GGA-PBEsol predicts that HfTi$_{3}$Se$_{8}$ [P1, triclinic] has an energy of mixing ΔE$_{mix}$ (reference states: HfSe$_{2}$ and TiSe$_{2}$, both in space group Pca21) of 8.608 meV atom⁻¹.